Simulation summary

Within PET-OMAD-S (machine-learned potential), SrCaSn2N4 (space group P4mm) is found to have a volume of 16 Å³ per atom.
Cs2Pb2I3Cl2Br (space group Amm2) was studied in AM05, where its volume equals 43 Å³ per atom.